Crystal; Symmetry; Case; Method; Result
HgPSe3; #12; +2% (001) biaxial strain, out-of-plane dimension fixed; PBE+D3(BJ); "mean distance to the nearest neighbour 2.332 Å; shortest distance from Se to its first shell of neighbours 2.204 Å; longest distance from Se to its first shell of neighbours 2.221 Å"
Hf2SiN4; #9; lattice fixed to that of Ge2SiN4; PBE; "mean distance to the nearest neighbour 1.904 Å; mean distance from the Hf site to its 4 nearest neighbours 2.119 Å"
ordered Ga0.5Al0.5P; #160; lattice fixed to that of GaAlAs2; PBEsol; "mean distance to the nearest neighbour 2.455 Å; mean distance from the P site to its 4 nearest neighbours 2.456 Å"
Zr3VS2Se6; #6; lattice fixed to that of HfZr3S2Se6; PBE+D3(BJ); "mean distance to the nearest neighbour 2.571 Å; mean distance from the V site to its 6 nearest neighbours 2.527 Å"
ScTiO3; R-3c; on the lattice of ScYO3; PBE; "mean distance to the nearest neighbour 2.108 Å; mean distance from the Ti site to its 6 nearest neighbours 2.225 Å"
ordered Hf0.25Zr0.25Ti0.5Se2; #25; sheared by +1.8% between the [100] and [010] axes; PBE+D3(BJ); "mean distance to the nearest neighbour 2.537 Å; shortest distance from Zr to its first shell of neighbours 2.545 Å; longest distance from Zr to its first shell of neighbours 2.789 Å"
In6PAs3Sb2; #156; -3.6% (0001) biaxial strain, out-of-plane dimension fixed; PBE; "mean distance to the nearest neighbour 2.634 Å; shortest distance from As to its first shell of neighbours 2.627 Å; longest distance from As to its first shell of neighbours 2.636 Å"
Zr2Si3C3Sn2; R3m; on the lattice of Ge2Si3C3Sn2; PBE; "mean distance to the nearest neighbour 2.151 Å; mean distance from the Zr site to its first shell of neighbours 2.531 Å"